Calculated properties

Task: estimate the HISS result for Pd3Cu7 [C2/m] (+2.4% uniaxial strain along [001]).
Answer: density of states within about 0.2 eV of the Fermi level 0.193 states/eV per atom, energy relative to the unstrained cell 3.665 meV/atom and uniaxial stress, positive in tension 3.469 GPa

Q: What does BEEF-vdW give for Nd2Ni4AlSi3 [P-4m2, No. 115]?
A: The density of states within about 0.2 eV of the Fermi level is 1.031 states/eV per atom, the spin polarisation near the Fermi level is 38.21 % and the largest spin moment on one atom is 3.042 μB.

Q: What does PBEsol give for Mg2LaAu2Ga2 [R-3m, No. 166]?
A: The density of states within about 0.2 eV of the Fermi level is 0.689 states/eV per atom.

Q: What does optB86b-vdW give for HfW3N2 [P4mm, No. 99]?
A: The density of states within about 0.2 eV of the Fermi level is 0.331 states/eV per atom.